First-principles data

Crystal & Symmetry & Theory & R2SCAN gap with the coupling [eV] \\
\hline
Li4VN3 (lithium vanadium nitride) & Ibca & r2SCAN + spin-orbit coupling & 2.26 \\